{"formula": "holmium nickel carbide (Ho4Ni13C4)", "sg": "Cmmm, no. 65", "xc": "r2SCAN", "Bader partial charge averaged over Ho sites [e]": 1.62, "Bader partial charge averaged over Ni sites [e]": -0.20, "Bader partial charge averaged over C sites [e]": -0.98}
{"formula": "SrAg3Au9", "sg": "C2/m", "xc": "r2SCAN", "Bader partial charge averaged over Sr sites [e]": 1.51, "Bader partial charge averaged over Ag sites [e]": 0.18, "Bader partial charge averaged over Au sites [e]": -0.23}
{"formula": "La-Sc-Ir compound LaScIr", "sg": "Pnma, no. 62", "xc": "r2SCAN", "Bader partial charge averaged over La sites [e]": 1.17, "Bader partial charge averaged over Sc sites [e]": 1.44, "Bader partial charge averaged over Ir sites [e]": -2.61}
{"formula": "cesium nickel fluoride (Cs2NiF6)", "sg": "Fm-3m, no. 225", "xc": "r2SCAN+U", "Bader partial charge averaged over Cs sites [e]": 0.94, "Bader partial charge averaged over Ni sites [e]": 1.87, "Bader partial charge averaged over F sites [e]": -0.63}
{"formula": "La-Zn compound LaZn4", "sg": "Cmcm, no. 63", "xc": "r2SCAN", "Bader partial charge averaged over La sites [e]": 1.50, "Bader partial charge averaged over Zn sites [e]": -0.38}
{"formula": "GaAl4", "sg": "R-3m", "xc": "r2SCAN", "Bader partial charge averaged over Ga sites [e]": -0.46, "Bader partial charge averaged over Al sites [e]": 0.12}
{"formula": "strontium lanthanum copper selenide (SrLaCuSe3)", "sg": "Cmcm, no. 63", "xc": "r2SCAN+rVV10", "Bader partial charge averaged over Sr sites [e]": 1.53, "Bader partial charge averaged over La sites [e]": 1.81, "Bader partial charge averaged over Cu sites [e]": 0.27, "Bader partial charge averaged over Se sites [e]": -1.20}
{"formula": "barium aluminum sulfide (Ba3Al2S6)", "sg": "C2/c, no. 15", "xc": "r2SCAN+rVV10", "Bader partial charge averaged over Ba sites [e]": 1.52, "Bader partial charge averaged over Al sites [e]": 2.34, "Bader partial charge averaged over S sites [e]": -1.54}
{"formula": "Np(PO4)Cl", "sg": "C2/m, no. 12", "xc": "r2SCAN+U", "Bader partial charge averaged over Np sites [e]": 2.68, "Bader partial charge averaged over P sites [e]": 3.89, "Bader partial charge averaged over O sites [e]": -1.49, "Bader partial charge averaged over Cl sites [e]": -0.63}
{"formula": "Y8Te4Se3S", "sg": "R-3m, no. 166", "xc": "r2SCAN+rVV10", "Bader partial charge averaged over Y sites [e]": 1.64, "Bader partial charge averaged over Te sites [e]": -1.46, "Bader partial charge averaged over Se sites [e]": -1.75, "Bader partial charge averaged over S sites [e]": -2.02}
{"formula": "IrTe6Br3", "sg": "R-3c, no. 167", "xc": "r2SCAN+rVV10", "Bader partial charge averaged over Ir sites [e]": -0.32, "Bader partial charge averaged over Te sites [e]": 0.30, "Bader partial charge averaged over Br sites [e]": -0.49}
{"formula": "Nb3C2S", "sg": "P63/mmc, no. 194", "xc": "r2SCAN", "Bader partial charge averaged over Nb sites [e]": 1.67, "Bader partial charge averaged over C sites [e]": -1.86, "Bader partial charge averaged over S sites [e]": -1.29}
{"formula": "MgSnAsP", "sg": "Cc, no. 9", "xc": "r2SCAN+rVV10", "Bader partial charge averaged over Mg sites [e]": 1.61, "Bader partial charge averaged over Sn sites [e]": 0.95, "Bader partial charge averaged over As sites [e]": -1.21, "Bader partial charge averaged over P sites [e]": -1.35}
{"formula": "potassium rhenium nitride (K2ReN3)", "sg": "Cmcm, no. 63", "xc": "r2SCAN", "Bader partial charge averaged over K sites [e]": 0.84, "Bader partial charge averaged over Re sites [e]": 2.26, "Bader partial charge averaged over N sites [e]": -1.31}
{"formula": "Ti-Ta-Nb compound TiTa6Nb", "sg": "Amm2, no. 38", "xc": "r2SCAN", "Bader partial charge averaged over Ti sites [e]": 0.95, "Bader partial charge averaged over Ta sites [e]": -0.16, "Bader partial charge averaged over Nb sites [e]": -0.01}
{"formula": "lithium barium protactinium sulfide (LiBa2PaS5)", "sg": "Cmc21, no. 36", "xc": "r2SCAN+rVV10", "Bader partial charge averaged over Li sites [e]": 0.88, "Bader partial charge averaged over Ba sites [e]": 1.48, "Bader partial charge averaged over Pa sites [e]": 2.32, "Bader partial charge averaged over S sites [e]": -1.23}
{"formula": "NaGd2RuO6", "sg": "P21/c", "xc": "r2SCAN", "Bader partial charge averaged over Na sites [e]": 0.86, "Bader partial charge averaged over Gd sites [e]": 2.17, "Bader partial charge averaged over Ru sites [e]": 2.10, "Bader partial charge averaged over O sites [e]": -1.22}
{"formula": "Ni-Ru-Ir compound Ni2Ru2Ir", "sg": "P21/m, no. 11", "xc": "r2SCAN", "Bader partial charge averaged over Ni sites [e]": 0.09, "Bader partial charge averaged over Ru sites [e]": 0.11, "Bader partial charge averaged over Ir sites [e]": -0.41}
{"formula": "Mo-Rh compound Mo3Rh4", "sg": "Immm, no. 71", "xc": "r2SCAN", "Bader partial charge averaged over Mo sites [e]": 0.74, "Bader partial charge averaged over Rh sites [e]": -0.56}
{"formula": "Sr-Ag-Zn-Sn compound Sr2AgZn4Sn3", "sg": "P-4m2, no. 115", "xc": "r2SCAN", "Bader partial charge averaged over Sr sites [e]": 1.39, "Bader partial charge averaged over Ag sites [e]": -0.49, "Bader partial charge averaged over Zn sites [e]": -0.11, "Bader partial charge averaged over Sn sites [e]": -0.62}
{"formula": "CoRh2TeO8", "sg": "Cmmm, no. 65", "xc": "r2SCAN+U", "Bader partial charge averaged over Co sites [e]": 1.62, "Bader partial charge averaged over Rh sites [e]": 1.65, "Bader partial charge averaged over Te sites [e]": 3.38, "Bader partial charge averaged over O sites [e]": -1.04}
{"formula": "strontium hafnium selenide (SrHf4Se8)", "sg": "R-3m, no. 166", "xc": "r2SCAN+rVV10", "Bader partial charge averaged over Sr sites [e]": 1.52, "Bader partial charge averaged over Hf sites [e]": 1.98, "Bader partial charge averaged over Se sites [e]": -1.18}
{"formula": "calcium rhodium silicide (Ca2Rh2Si)", "sg": "C2/c, no. 15", "xc": "r2SCAN", "Bader partial charge averaged over Ca sites [e]": 1.34, "Bader partial charge averaged over Rh sites [e]": -1.52, "Bader partial charge averaged over Si sites [e]": 0.37}
{"formula": "RaPd(SeO3)2", "sg": "C2/c", "xc": "r2SCAN", "Bader partial charge averaged over Ra sites [e]": 1.74, "Bader partial charge averaged over Pd sites [e]": 0.92, "Bader partial charge averaged over Se sites [e]": 2.02, "Bader partial charge averaged over O sites [e]": -1.12}